PBEsol run on ordered ZnS0.5Se0.5 [#156], -1.5% biaxial strain in the (0001) plane finished: average electron effective mass = 0.13 m_0
rev-vdW-DF2 run on Na2MoO4 [#227] finished: average electron effective mass = 4.43 m_0
r2SCAN run on Cd3Zn3S5Se [P3m1] finished: average electron effective mass = 0.17 m_0
PBE run on Sr2LaRuO6 [#148], -3% biaxial strain in the (11-20) plane (remark: doubtful) finished: average electron effective mass = 0.82 m_0